Task: estimate the PBE result for NaCl-type LaS (-1% biaxial strain in the (001) plane).
Answer: lowest q = 0 optical phonon frequency ν_opt (minus sign if imaginary) 249.9 1/cm

Q: What does MACE-MPA-0 (machine-learned potential) give for YLiS₂O₈ [#38]?
A: The lowest q = 0 optical phonon frequency ν_opt (minus sign if imaginary) is -187.1 1/cm.

Q: What does PET-OMat-S (machine-learned potential) give for In₂GaP₃ [#44] (-1.6% uniaxial strain along [001])?
A: The lowest q = 0 optical phonon frequency ν_opt (minus sign if imaginary) is 66.97 1/cm.

Q: What does PBEsol give for rock-salt SrS [Fm-3m] (+3% uniaxial strain along [001], other dimensions held)?
A: The lowest q = 0 optical phonon frequency ν_opt (minus sign if imaginary) is 139.7 1/cm.